Calculated properties

According to r²SCAN ΔSCF on r²SCAN+rVV10 geometries, a surface O atom (bonded to H and 2 La; donating an H bond to S; 0.1 Å below the adsorbate-free surface's top heavy atom; one of 2 alike) beside reacted H2S (split into SH (on La) and H (on O)) on hydroxyl-covered hexagonal La2O3(0001) bearing 10.0 OH groups per square nanometer (adsorbate coverage of 0.83 per nm²) (remark: its lab check passed, but had no case like this; one of several forms of this termination; the surface is metastable, as it has a lower form; the substrate's O line converged slowly; other products may be lower; a little less sure, as it converged slowly) has an O 1s BE shift from the substrate signal of 1.51 eV and a relaxation contribution to the O 1s chemical shift with respect to the substrate peak of 1.12 eV.

At the HSE06 ΔSCF on r²SCAN geometries level, an O atom (neighbours Zn at 1.95 Å (which has 3 O), Zn at 1.99 Å (4 O), Ga at 2.06 Å (5 O), Zn at 2.11 Å (5 O); 2.63 Å from the defect) at an O vacancy (charge +2; the missing O was bonded to 4 Zn; nearest metals Zn at 2.2 Å, Zn at 2.6 Å, Zn at 2.8 Å, Ga at 3.1 Å and Zn at 3.3 Å) in non-crystalline Ga-Zn oxide of metal composition Ga:Zn = 1:2 (remark: not checked against measurements; a learned potential made the glass; includes a lasting rearrangement of the glass; without the cell's charged background, about 0.2 eV higher per unit of positive charge) shows an O 1s binding energy relative to the average for oxygen in the defect-free film of 0.03 eV.